First-principles data

* TaC(100) [Fm-3m]/ZrSe2(0001) [P-3m1] junction: r²SCAN+rVV10 (remark: this method failed a lab check: work of separation) separation work 0.941 J/m²
* Im-3m Na(110) on P42/mnm RuIn3(101): r²SCAN+rVV10 (remark: this method failed a lab check: work of separation) separation work 1.31 J/m²
* P41212 SiO2(101) on Fdd2 PtF4(100): r²SCAN+rVV10 separation work 2.11 J/m², smallest cross-interface atomic separation 1.66 Å, interface dipole Δ -1.36 eV
* I41/a SrZnF4(001) on P63/mmc MoS2(0001), fit 2: r²SCAN+rVV10 separation work 0.278 J/m², smallest cross-interface atomic separation 3.01 Å, interface dipole Δ 0.243 eV
* BaSiN2(010) [Cmce]/LaAlO3(10-14) [R-3c] junction: r²SCAN+rVV10 separation work 0.611 J/m², smallest cross-interface atomic separation 2.75 Å, interface dipole Δ -0.827 eV
* SnO(001) [P4/nmm]/Ga2AsP(112) [P-4m2] [zincblende (110)] junction, coincidence cell 3: r²SCAN+rVV10 separation work 0.493 J/m², smallest cross-interface atomic separation 2.73 Å, interface dipole Δ -0.813 eV
* AlF3(0001) [R-3c]/MoS2(0001) [P6_3/mmc] junction: r²SCAN+rVV10 separation work 0.176 J/m², smallest cross-interface atomic separation 2.99 Å, interface dipole Δ -0.0412 eV
* ScB2(10-11) [P6/mmm]/Al5C3N(0001) [P6_3/mmc] junction: r²SCAN+rVV10 (remark: this method failed a lab check: work of separation) separation work 1.61 J/m²
* LaRh(001) [Cmcm]/Ba2ZrO4(001) [I4/mmm] junction: r²SCAN+rVV10 (remark: this method failed a lab check: work of separation) separation work 1.08 J/m²
* Au(001)/MoN(10−10) interface: r²SCAN+rVV10 ideal work of separation (W_sep) 1.95 J/m², effective work of adhesion min(W_sep, 2γ_metal) 1.95 J/m², Young–Dupré contact angle 66.4 degrees, vertical distance across the interface 1.87 Å
* YGe(010) [Cmcm]/W(111) [Im-3m] junction: r²SCAN+rVV10 separation work 3.40 J/m², smallest cross-interface atomic separation 2.58 Å, ΔΦ (YGe relative to W) -1.64 eV
* CaI2(0001) [P-3m1]/GaSb(111)A [F-43m] junction: r²SCAN+rVV10 separation work 0.246 J/m², smallest cross-interface atomic separation 3.51 Å, interface dipole Δ -0.469 eV